First-principles data

HSE run on ferroelectric LiTaO3 [R3c] finished: computed least direct gap = 5.41 eV [experiment: smallest direct gap = 4.9 eV (298 K)]
the Bethe-Salpeter equation (on r2SCAN's bands) run on CsTaCl6 [C2/c, monoclinic] finished: binding energy of the lowest singlet exciton by the Bethe-Salpeter equation = 2.005 eV, height of the first bright exciton above the lowest singlet = 620 meV, separation of the lowest singlet from the first that isn't dark = 549 meV, total oscillator strength of the first bright exciton = 0.17 per nm³, best-polarised oscillator strength of the first bright exciton = 0.5 per nm³, height of the lowest singlet exciton above the lowest triplet = 270.6 meV
r²SCAN run on Lu3Ni2PdIn3 [P-62m, hexagonal] finished: volume = 19.6 Å³ per atom
HSE run on Na2CaSbH [P4/mmm] finished: volume = 21.7 Å³ per atom
r²SCAN run on RbFeZnP2 [I-4m2, tetragonal] finished: computed band gap = 0.37 eV
r²SCAN run on Ba2CuPdO4 [Pmma, orthorhombic] finished: volume = 17.0 Å³ per atom
r2SCAN+rVV10 run on Li2MnBr4 [Cmmm] finished: density = 3.99 g/cm³, energy above competing phases = -1 meV/atom, cohesive energy = 3.32 eV/atom
r²SCAN run on SrB6O10 [P1, triclinic] finished: net moment = 0.00 μB per atom
GGA-PBE run on LaVON2 [Cmcm, orthorhombic] finished: energy of formation = -1.70 eV per atom
r2SCAN+U run on Li5Al3Mo2O10 [Cmc21, orthorhombic] finished: volume = 8.8 Å³ per atom
r²SCAN run on EuNi12B6 [R-3m] finished: energy of formation = -0.37 eV per atom
r²SCAN run on Zr5Nb9C4 [P4mm] finished: cohesive energy = 6.90 eV/atom, states at Fermi level = 0.849 per eV per atom